First-principles data

Task: estimate the r2SCAN+rVV10 result for a free-standing Hf0.5Zr0.5O2 slab (parent phase: polar orthorhombic Pca21, orientation: (001), cation layers: 3) (P along c, Hf and Zr ordered on alternate planes, F⁻ adsorption on the positive side and F-for-O substitution on the negative side, 1 of each per 26 Å²) (remark: not checked against measurements).
Answer: cation sublattice layer spacing L1–L2 (L1 at the positive face of the polarization P) 2.408 Å and cation sublattice layer spacing L2–L3 (L1 at the positive face of the polarization P) 2.481 Å

Task: estimate the HSE06 result for an oxygen–zinc divacancy (VO–VZn) in IGZO (No. 10) (cation-ordered cell, O site with 2 Ga + 2 Zn neighbours and average bond length 1.99 Å, M = 1 μB at charge +1, M = 0 μB at charge 0) (remark: one charge is never the lowest (negative U); the carrier changes its orbital on the way; such barriers missed their lab check, and real ones can be far lower).
Answer: ΔE_b for electron capture, q = +1 (classical, from potential energy curves along the configuration coordinate) 0.38 eV, Marcus activation energy for electron capture by the defect in charge state +1 0.67 eV and Marcus-theory energy barrier to hole capture, initial charge 0 0.03 eV

Q: What does ωB97X-D3(BJ) give for the reactant complex of the gas-phase oxidative addition MoCp2 + SiH2Cl2 → Mo(SiH2Cl)Cp2Cl (triplet spin state)?
A: The d(Si–Cl) for the bond broken by the reaction is 2.04 Å, the Mayer bond order of the reaction's scissile Si–Cl bond is 1.15, the Mo–Si separation for the bond created by the reaction is 4.39 Å, the molybdenum-silicon bond order from Mayer analysis for the bond that the reaction forms is 0.00, the Mo–Cl separation for the bond created by the reaction is 4.42 Å and the molybdenum-chlorine bond order from Mayer analysis for the bond that the reaction forms is 0.00.

Task: estimate the HISS result for a-Ga-Zn-O (Ga:Zn = 1:5) containing an F_i defect (fluoride site at q = -1, bond lengths F–Ga 1.89 Å and F–Zn 2.01 Å, E_F at the CBM, referenced to ½F2) (remark: a learned potential made the glass; not checked against measurements; one site in one model).
Answer: defect formation energy E^f[X^q] for q = -1 -4.21 eV